First-principles data

According to r2SCAN+rVV10 with HSE06 band edges, a Ge<sub>2</sub>ON<sub>2</sub>(010)/PbSe(100) junction (remark: this method missed its lab check) has a CBO (film − the substrate) of 2.23 eV. At the r2SCAN+rVV10 with HSE06 band edges level, a PbBi<sub>2</sub>S<sub>4</sub>(001)/tetragonal PbTiO<sub>3</sub>(100) junction shows a CBO (film − the substrate) of -1.33 eV. According to r2SCAN+rVV10 with HSE06 band edges, Fd-3m Si(111) on P3121 BiPO4(0001) has a CBO (film − the substrate) of -1.43 eV. According to r2SCAN+rVV10 with HSE06 band edges, Pbcm CaNb2O4(100) on Fm-3m PbS(100) (remark: this method missed its lab check) has a CBO (film − the substrate) of 2.11 eV. According to r2SCAN+rVV10 with HSE06 band edges, an AlGa<sub>3</sub>N<sub>4</sub>(010) [wurtzite (11-20)]/Bi<sub>2</sub>GeTe<sub>4</sub>(0001) junction (remark: this method missed its lab check) has a CBO (film − the substrate) of 2.66 eV. At the r2SCAN+rVV10 with HSE06 band edges level, a Bi<sub>2</sub>Ti<sub>4</sub>O<sub>11</sub>(100)/Bi<sub>2</sub>Te<sub>2</sub>S(0001) junction (remark: this method missed its lab check) shows a CBO (film − the substrate) of 1.97 eV. According to r2SCAN+rVV10 with HSE06 band edges, an AgAlSe<sub>2</sub>(110)/Si(111) junction (remark: this method missed its lab check) has a CBO (film − the substrate) of -0.01 eV. According to r2SCAN+rVV10 with HSE06 band edges, P63/mmc YSF(10-10) on P4/nmm BiOI(001) (remark: this method missed its lab check) has a CBO (film − the substrate) of 1.39 eV. According to r2SCAN+rVV10 with HSE06 band edges, a Bi<sub>2</sub>O<sub>2</sub>Se(112)/K<sub>2</sub>PdCl<sub>4</sub>(201) junction has a CBO (film − the substrate) of -0.46 eV. According to r2SCAN+rVV10 with HSE06 band edges, a PdSe<sub>2</sub>(001)/PrSF(001) junction (remark: 4f levels left out; this method missed its lab check) has a CBO (film − the substrate) of 0.02 eV. At the r2SCAN+rVV10 with HSE06 band edges level, a ZnSb(100)/Bi<sub>2</sub>O<sub>3</sub>(10-1) junction (remark: this method missed its lab check) shows a CBO (film − the substrate) of -0.57 eV. According to r2SCAN+rVV10 with HSE06 band edges, a CaMg<sub>2</sub>As<sub>2</sub>(10-11)/Bi<sub>2</sub>O<sub>2</sub>Te(103) junction has a CBO (film − the substrate) of 1.92 eV. At the r2SCAN+rVV10 with HSE06 band edges level, an InSb(110)/Bi<sub>2</sub>In<sub>4</sub>S<sub>9</sub>(001) junction (remark: this method missed its lab check) shows a CBO (film − the substrate) of -0.72 eV. According to r2SCAN+rVV10 with HSE06 band edges, a GeS(001)/Bi<sub>4</sub>Ge<sub>3</sub>O<sub>12</sub>(100) junction (remark: this method missed its lab check) has a CBO (film − the substrate) of 0.10 eV. According to r2SCAN+rVV10 with HSE06 band edges, a BiOCl(001)/NbRuSb(100) junction (remark: this method missed its lab check) has a CBO (film − the substrate) of -0.75 eV. At the r2SCAN+rVV10 with HSE06 band edges level, I4/mmm Bi2O2Te(101) on Cmcm CaSO4(100) shows a CBO (film − the substrate) of -3.66 eV. According to r2SCAN+rVV10 with HSE06 band edges, a monoclinic BiVO<sub>4</sub>(010)/Bi<sub>2</sub>Te<sub>2</sub>S(0001) junction (remark: this method missed its lab check) has a CBO (film − the substrate) of 0.65 eV. According to r2SCAN+rVV10 with HSE06 band edges, a PbSe(110)/Mg<sub>2</sub>PN<sub>3</sub>(100) junction (remark: this method missed its lab check) has a CBO (film − the substrate) of -4.07 eV. According to r2SCAN+rVV10 with HSE06 band edges, a Bi<sub>4</sub>Ge<sub>3</sub>O<sub>12</sub>(100)/Cu<sub>2</sub>WS<sub>4</sub>(001) junction (remark: this method missed its lab check) has a CBO (film − the substrate) of 0.42 eV. According to r2SCAN+rVV10 with HSE06 band edges, a PbSe(110)/InTaO<sub>4</sub>(110) junction (remark: this method missed its lab check) has a CBO (film − the substrate) of -1.83 eV. At the r2SCAN+rVV10 with HSE06 band edges level, a PbI<sub>2</sub>(0001) [4H polytype]/MnO<sub>2</sub>(101) junction (remark: this method missed its lab check) shows a CBO (film − the substrate) of 1.46 eV. According to r2SCAN+rVV10 with HSE06 band edges, a PdSe<sub>2</sub>(001)/AgGaS<sub>2</sub>(101) junction has a CBO (film − the substrate) of -0.84 eV. At the r2SCAN+rVV10 with HSE06 band edges level, an Y<sub>3</sub>TaO<sub>7</sub>(010)/CaO<sub>2</sub>(001) junction (remark: this method missed its lab check) shows a CBO (film − the substrate) of 0.27 eV. At the r2SCAN+rVV10 with HSE06 band edges level, Pnnm PtO2(100) on Pm-3m CsPbCl3(110) (remark: this method missed its lab check) shows a CBO (film − the substrate) of -0.44 eV.